| Compound | Symmetry | Theory | Atomic volume [Å³ per atom] |
|---|---|---|---|
| BaCa4O14Rb6Zr3 | C2/m, No. 12 | r2SCAN | 16 |
| NaB5C | P4mm | r2SCAN | 10 |
| Mg2Ti7C7O2 | I4/mmm | r2SCAN+rVV10 | 10 |
| Ac4Co3GaO12 | P-1, No. 2 | r2SCAN+U | 12 |